1. SrZnSe2 (No. 31): HSE06 theoretical least direct gap 2.34 eV, theoretical band gap with spin-orbit coupling 2.30 eV